Simulation summary

| crystal | system | method | remark | initial-state In 1s binding-energy shift (relative to its element's mean in the defect-free film) [eV] | initial-state In 1s binding-energy shift (relative to the same atom without the defect) [eV] |
|---|---|---|---|---|---|
| amorphous In-Zn oxide (In:Zn = 1:3) | In atom (bonded to 6 O; 3.31 Å from the defect) at interstitial H (charge -1; as a hydroxyl; nearest metals Zn at 2.2 Å, Zn at 2.4 Å, Zn at 2.4 Å, In at 2.6 Å and Zn at 2.7 Å) | DFT-r2SCAN | not checked against measurements; a learned potential made the glass; it may ionize in a larger cell; metals trap two of the electrons, and in HSE06 such forms are almost never as stable as charge +1; includes a lasting rearrangement of the glass; without the cell's charged background, about 0.2 eV higher per unit of positive charge; with the core hole its sign may differ | -0.03 | 0.09 |
| amorphous mixed oxide of indium, gallium and zinc in the atomic proportions 4:2:3 | In atom (bonded to 5 O; to 6 O without the defect; 2.87 Å from the defect) at interstitial H (charge -1; as a hydroxyl; nearest metals In at 2.3 Å, Zn at 2.5 Å, In at 2.6 Å, Zn at 2.8 Å and In at 2.9 Å) | DFT-r2SCAN | not checked against measurements; a learned potential made the glass; metals trap two of the electrons, and in HSE06 such forms are almost never as stable as charge +1; includes a lasting rearrangement of the glass; without the cell's charged background, about 0.2 eV higher per unit of positive charge; with the core hole its sign may differ | 0.56 | 0.45 |
| InGaZnO₄ in a low-density amorphous state at 5.24 g/cm³ | In atom (bonded to 5 O; to 6 O without the defect; 2.31 Å from the defect) at an O vacancy (charge +2; the missing O was bonded to 2 In, 1 Ga and 1 Zn; nearest metals Zn at 1.9 Å, Ga at 2.0 Å, In at 2.3 Å, In at 3.1 Å and In at 3.6 Å) | DFT-r2SCAN | not checked against measurements; a learned potential made the glass; includes a lasting rearrangement of the glass; without the cell's charged background, about 0.2 eV higher per unit of positive charge; with the core hole its sign may differ | 0.43 | 0.01 |
| amorphous mixed oxide of indium, gallium and zinc in the atomic proportions 3:1:2 | In atom (bonded to 5 O; 2.81 Å from the defect) at interstitial H (charge -1; as H on metal; nearest metals In at 1.8 Å, Zn at 1.8 Å, In at 2.8 Å, Zn at 2.8 Å and Zn at 3.0 Å) | DFT-r2SCAN | not checked against measurements; a learned potential made the glass; usually not the lowest form at this charge; includes a lasting rearrangement of the glass; without the cell's charged background, about 0.2 eV higher per unit of positive charge; with the core hole its sign may differ | -0.08 | -0.11 |
| amorphous mixed oxide of indium, gallium and zinc in the atomic proportions 2:1:1 | In atom (bonded to 6 O; 3.90 Å from the defect) at an O vacancy holding one H (charge -1; as H on metal; the missing O was bonded to 3 In and 1 Ga; nearest metals In at 1.8 Å, In at 2.4 Å, Ga at 2.6 Å, In at 3.5 Å and In at 3.6 Å) | DFT-r2SCAN | not checked against measurements; a learned potential made the glass; it may ionize in a larger cell; metals trap two of the electrons, and in HSE06 such forms are almost never as stable as charge +1; includes a lasting rearrangement of the glass; without the cell's charged background, about 0.2 eV higher per unit of positive charge; with the core hole its sign may differ | 0.06 | -0.07 |
| amorphous mixed oxide of indium, gallium and zinc in the atomic proportions 5:1:6 | In atom (with a share of the trapped electrons; neighbours O at 2.11, 2.13, 2.16 and 2.65 Å; nearest metal In at 2.78 Å; 4.52 Å from the defect) at interstitial H (charge -1; as a hydroxyl; nearest metals Zn at 2.4 Å, In at 2.6 Å, In at 2.8 Å, In at 2.9 Å and In at 3.1 Å) | DFT-r2SCAN | not checked against measurements; a learned potential made the glass; metals trap two of the electrons, and in HSE06 such forms are almost never as stable as charge +1; includes a lasting rearrangement of the glass; without the cell's charged background, about 0.2 eV higher per unit of positive charge; with the core hole its sign may differ | 0.31 | 0.23 |
| amorphous ternary oxide containing indium and gallium in a mole ratio of 3 to 1 | In atom (bonded to 6 O; 3.69 Å from the defect) at an O vacancy holding two H (charge +2; as one H on metal and a hydroxyl; the missing O was bonded to 3 In; nearest metals In at 1.8 Å, In at 2.2 Å, In at 2.3 Å, In at 3.7 Å and In at 3.7 Å) | DFT-r2SCAN | not checked against measurements; a learned potential made the glass; without the cell's charged background, about 0.2 eV higher per unit of positive charge; with the core hole its sign may differ | 0.12 | 0.25 |
| amorphous mixed oxide of indium, gallium and zinc in the atomic proportions 10:1:1 | In atom (bonded to 4 O; to 5 O without the defect; 3.33 Å from the defect) at interstitial H (charge -1; as a hydroxyl; nearest metals In at 2.6 Å, Ga at 2.7 Å, In at 2.7 Å, In at 3.1 Å and Zn at 3.2 Å) | DFT-r2SCAN | not checked against measurements; a learned potential made the glass; metals trap two of the electrons, and in HSE06 such forms are almost never as stable as charge +1; includes a lasting rearrangement of the glass; without the cell's charged background, about 0.2 eV higher per unit of positive charge; with the core hole its sign may differ | 0.26 | 0.48 |
| amorphous In-Ga-Zn oxide (In:Ga:Zn = 2:2:1) | In atom (bonded to 6 O; 3.11 Å from the defect) at interstitial H (charge -1; as H on metal; nearest metals Ga at 1.5 Å, Ga at 2.5 Å, In at 2.6 Å, In at 3.0 Å and In at 3.1 Å) | DFT-r2SCAN | not checked against measurements; a learned potential made the glass; usually not the lowest form at this charge; includes a lasting rearrangement of the glass; without the cell's charged background, about 0.2 eV higher per unit of positive charge; with the core hole its sign may differ | 0.22 | -0.05 |
| amorphous mixed oxide of indium, gallium and zinc in the atomic proportions 5:1:3 | In atom (neighbours O at 2.14, 2.20, 2.21, 2.29 and 2.34 Å; H at 1.81 Å; nearest metal Zn at 2.96 Å; 1.81 Å from the defect) at interstitial H (charge -1; as H on metal; nearest metals In at 1.8 Å, In at 2.3 Å, In at 2.4 Å, Zn at 2.7 Å and In at 3.4 Å) | DFT-r2SCAN | not checked against measurements; a learned potential made the glass; usually not the lowest form at this charge; includes a lasting rearrangement of the glass; without the cell's charged background, about 0.2 eV higher per unit of positive charge; with the core hole its sign may differ | 0.14 | -0.10 |
| amorphous mixed oxide of indium, gallium and zinc in the atomic proportions 4:1:1 | In atom (bonded to 5 O; 3.32 Å from the defect) at interstitial H (charge +1; as a hydroxyl; nearest metals In at 2.7 Å, Ga at 2.7 Å, In at 2.7 Å, In at 2.8 Å and In at 2.9 Å) | DFT-r2SCAN | not checked against measurements; a learned potential made the glass; without the cell's charged background, about 0.2 eV higher per unit of positive charge; with the core hole its sign may differ | 0.04 | 0.14 |
| In₂O₃ (amorphous) | In atom (bonded to 5 O and 1 H; to 6 O without the defect; 2.07 Å from the defect) at an O vacancy holding two H (charge 0; as two H on metals; the missing O was bonded to 4 In; nearest metals In at 2.0 Å, In at 2.2 Å, In at 2.3 Å, In at 2.6 Å and In at 3.7 Å) | DFT-r2SCAN | not checked against measurements; a learned potential made the glass; with the core hole its sign may differ | 0.12 | 0.49 |
| amorphous In-Ga oxide (In:Ga = 1:1) | In atom (bonded to 5 O; to 6 O without the defect; 2.21 Å from the defect) at an O vacancy (charge 0; the missing O was bonded to 3 In and 1 Ga; nearest metals Ga at 1.8 Å, In at 1.8 Å, In at 2.2 Å, In at 2.5 Å and Ga at 3.3 Å) | DFT-r2SCAN | not checked against measurements; a learned potential made the glass; with the core hole its sign may differ | 0.59 | 0.41 |
| amorphous In-Ga-Zn oxide (In:Ga:Zn = 1:4:1) | In atom (bonded to 5 O; to 6 O without the defect; 2.88 Å from the defect) at interstitial H (charge -1; as H on metal; nearest metals In at 1.9 Å, In at 2.0 Å, Zn at 2.8 Å, In at 2.9 Å and Ga at 3.2 Å) | DFT-r2SCAN | not checked against measurements; a learned potential made the glass; usually not the lowest form at this charge; without the cell's charged background, about 0.2 eV higher per unit of positive charge; with the core hole its sign may differ | -0.37 | 0.05 |
| amorphous In-Ga-Zn oxide (In:Ga:Zn = 2:1:3) | In atom (with a share of the trapped electrons; neighbours O at 2.08, 2.20 and 2.32 Å; nearest metal Zn at 2.61 Å; 1.65 Å from the defect) at an O vacancy (charge 0; the missing O was bonded to 2 In and 2 Zn; nearest metals Zn at 1.6 Å, In at 1.7 Å, In at 2.4 Å, Zn at 2.4 Å and Zn at 3.7 Å) | DFT-r2SCAN | not checked against measurements; a learned potential made the glass; with the core hole its sign may differ | -0.12 | 0.12 |
| amorphous In-Zn oxide (In:Zn = 5:1) | In atom (bonded to 6 O; 3.24 Å from the defect) at interstitial H (charge -1; as H on metal; nearest metals In at 1.9 Å, In at 1.9 Å, In at 2.1 Å, In at 3.0 Å and In at 3.2 Å) | DFT-r2SCAN | not checked against measurements; a learned potential made the glass; usually not the lowest form at this charge; without the cell's charged background, about 0.2 eV higher per unit of positive charge; with the core hole its sign may differ | 0.05 | 0.05 |